r2SCAN on r2SCAN+rVV10 geometries gives a C atom (bonded to H, O and C, and to Ru of the surface) of intact adsorbed benzaldehyde on Ru(0001)-(2×2) with 0.25 ML of O in hcp sites (surface coverage 0.99 nm⁻²) (remark: a bond of the surface opens) a ground-state QTAIM charge of C of 0.62 e, a C Bader charge (core-hole state, incl. hole charge) of -0.53 e and a number of electrons gained by the adsorbate on core-hole formation from Bader analysis, which overestimates the charge transfer of 0.88. r2SCAN on r2SCAN+rVV10 geometries gives a C atom (bonded to H and 2 C; C-C 1.39 Å; the higher in binding energy of 2 such) of gaseous trimethoxy(phenyl)silane (SiPh(OMe)3) (gas phase, single molecule) a ground-state QTAIM charge of C of -0.01 e and a C Bader charge (core-hole state, incl. hole charge) of -1.23 e. r2SCAN on r2SCAN+rVV10 geometries predicts that a C atom (in C3H8N; bonded to 3 H and C) of reacted Zr(NEtMe)4 (split into C9H24N3Zr (on O and Si) and C3H8N (on Si)) on dried amorphous SiO2, with strained, exposed Si and 1.4 free OH per nm² (coverage 0.69 per nm²) (remark: one small patch, and a learned potential made the glass; the surface is metastable, as it has a lower form; other products may be lower) has a ground-state QTAIM charge of C of 0.04 e, a C Bader charge (core-hole state, incl. hole charge) of -1.12 e and a number of electrons gained by the adsorbate on core-hole formation from Bader analysis, which overestimates the charge transfer of 0.08. r2SCAN on r2SCAN+rVV10 geometries gives a C atom (in a molecule with no bond to the surface; bonded to 3 H and O) of intact adsorbed MeOH on Si(100)-2×1 surface saturated with H–Si–Si–OH dimers, all oriented the same way within a row (surface coverage 0.85 nm⁻²) a ground-state QTAIM charge of C of 0.48 e, a C Bader charge (core-hole state, incl. hole charge) of -0.59 e and a number of electrons gained by the adsorbate on core-hole formation from Bader analysis, which overestimates the charge transfer of 0.09.